Simulation summary

[DFT (r2SCAN)] Si substituting for W at the (114)[1-10] symmetric tilt grain boundary in C11b WSi2, substituting for W 0.8 Å from the boundary plane, one antisite atom per 0.82 nm² (remark: not checked against measurements): solute segregation energy, referenced to a substitutional site in bulk WSi2 (negative values favour segregation) = -2.82 eV
[r2SCAN + Kubo-Greenwood on PBEsol geometries] hexagonal Ti5Si3 in P63/mcm, Ti randomly substituted for Si, concentration 17% on the silicon sublattice, 6.2 per 100 sites overall, frozen ions, orientationally averaged (remark: not checked against measurements; the host has few or slow carriers, so it may be off severalfold): residual (zero-temperature) resistivity = 175 micro-ohm cm, ratio of residual resistivity ρ0 to defect content = 28 μΩ cm per % of sites
[r2SCAN on r2SCAN+rVV10 geometries] bare C54-TiSi2(001), C atom (bonded to 2 H, C and S) of intact adsorbed BuSH, coverage 0.64 per nm² (remark: the thin slab distorts; the surface is metastable, as it has a lower form): Bader charge on C in the ground state = -0.10 e, q_Bader(C) with the core hole (hole charge included) = -1.08 e, extra electrons in the adsorbate's Bader volumes with the core hole relative to the ground state (overestimate of charge transfer) = 0.65
[collision-limit rate theory on CCSD(T)//ωB97X-D3(BJ)] ligand-exchange pathway from ZrF4 + AlH(CH3)2 to ZrHF3 + Al(CH3)2F in the gas phase (remark: not checked against measurements; no saddle was found, and the real rate may be far lower; the pair may be trapped as a complex): upper bound on log10(k∞/cm³ molecule⁻¹ s⁻¹) at 100 °C = -12.0, upper bound on log10(k∞/cm³ molecule⁻¹ s⁻¹) at 200 °C = -11.3, upper bound on log10(k∞/cm³ molecule⁻¹ s⁻¹) at 300 °C = -10.8, upper bound on log10(k∞/cm³ molecule⁻¹ s⁻¹) at 400 °C = -10.5
[ωB97M-V//r2SCAN+rVV10] amorphous Ta2O5 with 4.7 OH per nm², reaction O-H* + HfCl4 → O-HfCl3* + HCl at a full inhibitor layer of (dimethylamino)trimethylsilane (bound by SiMe3(NMe2) + H* → SiC3H9* + C2H7N; 3.9 per nm²), less one molecule per cell,, 1.27 nm² cell (remark: not checked against measurements; one patch of a glass that a learned potential made; the slab has a lower form): transition-state energy relative to the separated reactants = 0.06 eV, activation barrier relative to the adsorbed state = 1.04 eV, transition-state destabilization by the inhibitor (positive if raised), inhibited minus uninhibited surface at their respective best sites = 1.44 eV, energy of the adsorbed products relative to the separated reactants = -0.05 eV, overall reaction energy, separated reactants to separated products = -0.36 eV
[r2SCAN+rVV10] pristine Ru(0001), reaction [C3H8N]* + HfCl4 → Cl* + [C3H8N]HfCl3* at a full inhibitor layer of trimethylamine (bound by NMe3 → C3H8N* + ½ H2; 3.2 per nm²), cell footprint 1.57 nm² (remark: not checked against measurements): energy of the adsorbed products relative to the separated reactants = -1.44 eV
[transition-state theory on rev-vdW-DF2//r2SCAN+rVV10] clean AlN(11-20), reaction In (adatom) + Al (top layer) → In (top layer) + Al (adatom) (an adatom's exchange into the top layer), 1.07 nm² cell (remark: not checked against measurements): log k (base 10, s⁻¹) relative to an intermediate as the starting state, T = 1100 °C = 1.4, log k (base 10, s⁻¹) relative to an intermediate as the starting state, T = 1350 °C = 3.2, log k (base 10, s⁻¹) relative to an intermediate as the starting state, T = 1600 °C = 4.5
[r2SCAN (VASP)] cubic Au in Fm-3m, substitutional As solute on the Au site at a coherent (111) twin boundary (remark: not checked against measurements): segregation energy at the site closest to the fault plane (negative = bound) = -0.033 eV
[transition-state theory on RPBE//r2SCAN+rVV10] H-covered Si(001)-2×1, strained by −1.5% in its plane, reaction H* + H* → H2(g) (recombinative desorption; both atoms leave one Si atom) with both atoms from the first of two neighbouring top atoms that aren't dimerised (SiH-H and SiH-H), 2.29 nm² cell (remark: r2SCAN+rVV10 missed its lab check on barriers; a higher saddle may lie on the way): log10 of the rate constant in s⁻¹ at 400 °C = 1.3, log10 of the rate constant in s⁻¹ at 600 °C = 4.4, log10 of the rate constant in s⁻¹ at 800 °C = 6.4, log10 of the rate constant in s⁻¹ at 1000 °C = 7.8
[ωB97X-D3(BJ)] gas-phase complex formed between MoOF4 and cyclic OSiH2OSiH2OSiH2OSiH2 before they react to yield MoO(OSiH2OSiH2OSiH2OSiH2F)F3, singlet; second reactant: a molecular model of a siloxane ring of four Si; surface modeled: silica: molar entropy at 298 K and 1 bar referenced to the isolated reactants = -188.1 J/(mol K), net Hirshfeld charge on the first reactant moiety = 0.00 e
[r2SCAN ΔSCF on r2SCAN+rVV10 geometries] bare RuAl(110), C atom (bonded to 3 H and C) of intact adsorbed EtCOOH, coverage 1.00 per nm² (remark: not checked against measurements): shift in carbon 1s binding energy from that of C bonded to 3 H and C in propionic acid vapor, once the pre-adsorption surface work function is added = -1.56 eV, initial-state part of the C 1s shift (relative to C bonded to 3 H and C in gaseous EtCOOH, after adding the adsorbate-free surface's work function) = 0.62 eV, final-state (screening) part of the C 1s shift (relative to C bonded to 3 H and C in gaseous EtCOOH, after adding the adsorbate-free surface's work function) = -2.18 eV
[transition-state theory with Eckart tunneling on PBE0-D3(BJ)//ωB97X-D3(BJ)] reaction Sn(CH3)4(g) + SiH4(g) → Sn(SiH3)(CH3)3(g) + CH4(g) (remark: not checked against measurements): decadic logarithm of the reaction rate constant in cm³ per molecule per second at 100 °C in the high-pressure limit = -46.3, decadic logarithm of the reaction rate constant in cm³ per molecule per second at 200 °C in the high-pressure limit = -39.2, decadic logarithm of the reaction rate constant in cm³ per molecule per second at 300 °C in the high-pressure limit = -34.4, decadic logarithm of the reaction rate constant in cm³ per molecule per second at 400 °C in the high-pressure limit = -31.0